crystal  symmetry  case  theory  remark  surface energy [J/m2]  measured
NiCuAl  Cm, #8  (010)-oriented surface, slab thickness = 5.5 Å  PET-OMat-S (machine-learned potential)  -  1.65  -
body-centered cubic K  -  (110)-oriented surface, slab thickness = 3.7 Å  PBE  -  0.10  K (bcc, Im-3m): mean surface energy 0.149 J/m²
beta-HgS  -  (110)-oriented surface, slab thickness = 8.3 Å  PET-MAD-S 1.6 (machine-learned potential)  -  0.22  -
Cr<sub>3</sub>Te<sub>4</sub>  C2/m, #12  (110)-oriented surface, slab thickness = 3.7 Å  SevenNet-0 (machine-learned potential)  -  0.37  -
MgPbS2  Pmmn  (010) surface, 17.1 Å film  LDA  doubtful: it includes the strain energy of another functional's geometry  0.25  -
NiB  Cmcm, #63  (001)-oriented surface, slab thickness = 8.9 Å  PET-OMat-S (machine-learned potential)  -  2.41  -
FeCoMnNi  P4mm, #99  (110)-oriented surface, slab thickness = 8.2 Å  PBEsol  doubtful: it includes the strain energy of another functional's geometry  2.65  -
W<sub>5</sub>Mo<sub>2</sub>  C2/m, #12  (001)-oriented surface, slab thickness = 5.3 Å  optB88-vdW  doubtful: it includes the strain energy of another functional's geometry  3.62  -
fcc Mg  -  (311)-oriented surface, slab thickness = 5.4 Å  PET-MAD-S 1.6 (machine-learned potential)  -  0.83  Mg (P63/mmc): mean surface energy 0.79 J/m²
wurtzite CdTe  -  (11-20)-oriented surface, slab thickness = 7.0 Å  PBE+D3(BJ)  doubtful: it includes the strain energy of another functional's geometry  0.41  -
chalcopyrite AgInSe<sub>2</sub>  I-42d, #122  (110)-oriented surface, slab thickness = 8.6 Å  PBE  doubtful: it includes the strain energy of another functional's geometry  0.27  -
Ga2S3  R-3c  (11-20) surface, 12.4 Å film  PET-MAD-S 1.6+D3(BJ) (machine-learned potential)  -  0.39  -
W<sub>2</sub>MoSi<sub>6</sub>  I4/mmm, #139  (110)-oriented surface, slab thickness = 6.8 Å  PBEsol  -  2.50  -
periclase (MgO)  -  (110)-oriented surface, slab thickness = 22.5 Å  rigid-ion Morse (force field)  -  2.02  MgO (Fm-3m): mean surface energy 1 J/m² (298 K, in vacuum)
rock-salt NbC  Fm-3m, #225  (110)-oriented surface, slab thickness = 7.9 Å  PBEsol  -  3.45  NbC (Fm-3m): mean surface energy 2.35 J/m²
HfTiSi2  Pmn21  (100) surface, 7.4 Å film  PBE  -  1.92  -